First-principles data

formula & space group & theory & result \\
\hline
Pd$_2$TaGa & P4/mmm, No. 123 & r2SCAN & per-atom electron population of the occupied Pd(4d) states 9.2; occupied Pd 4d band center relative to the Fermi level -4.05 eV; per-atom electron population of the occupied Ta(5d) states 3.9; occupied Ta 5d band center relative to the Fermi level -2.44 eV; per-atom electron population of the occupied Ga(4s) states 1.0; occupied Ga 4s band center relative to the Fermi level -7.74 eV \\
BaIn & Cmcm & r2SCAN & ε′(633 nm) 3.9; imaginary part of the relative permittivity at 633 nm 19 \\